Computed values

Within DFT-PBEsol, B2 CoAl (keeping the CoFe lattice) (remark: doubtful) is found to have a Hill-averaged Poisson ratio of 0.242 and a polycrystalline longitudinal elastic wave velocity v_l of 7.799 km/s. Within DFT-PBEsol, rhombohedral Co3 Ru1 Si4 in R3, no. 146 (biaxially strained by -1% in the (0001) plane) is found to have an average volume per atom of 11.1 A^3/atom. Within DFT-PBE, KNaH2S2 in Pm is found to have a wavenumber of the lowest-lying optical phonon at the Brillouin zone centre (negative if imaginary) of 46.44 cm⁻¹, a mean electronic dielectric constant ε_∞ of 2.953 and a polarization-averaged long-wavelength refractive index of 1.718. TaSn in P-3m1 was studied in DFT-PBEsol (remark: doubtful), where its electronic density of states near the Fermi level (within about 0.2 eV) equals 0.671 states/eV per atom. orthorhombic Ge2 S3 Sn1 in Immm, no. 71 was studied in DFT-PBEsol, where its average volume per atom equals 20.6 A^3/atom. KHgBr3 in R-3c was studied in vdW-DF-cx, where its theoretical band gap equals 0.19 eV. trigonal O9 Ta2 Zn4 in P-3c1, no. 165 (biaxially strained by +2% in the (10-10) plane) was studied in DFT (LDA) (remark: doubtful), where its hole effective mass m_h* harmonically averaged over directions equals 1.486 m_e and its strain energy E_s equals 6.524 meV per atom. Cu3N in Pm-3m (-3.6% uniaxial strain along [001], other dimensions held) was studied in PET-MAD-S 1.6 (machine-learned potential), where its strain energy E_s equals 17.33 meV per atom and its tension-positive uniaxial stress equals -12.20 GPa. monoclinic Cu3 Ni1 Pt2 in Cm, no. 8 was studied in LAK (remark: doubtful: it includes the strain energy of another functional's geometry), where its formation enthalpy equals -0.09 eV per atom. La3Ti3Al2C2 in P4mm was studied in r2SCAN+D3(BJ), where its formation enthalpy equals -0.24 eV per atom. Zn4InAlO7 in P63/mmc was studied in SevenNet-0 (machine-learned potential), where its wavenumber of the lowest-lying optical phonon at the Brillouin zone centre (negative if imaginary) equals 25.69 cm⁻¹. Within PBE0@PBE, trigonal Al2 Ga1 In1 O6 in P-3m1, no. 164 (under uniaxial strain of +1.5% in the [0001] direction) is found to have a theoretical E_g (direct) of 5.382 eV.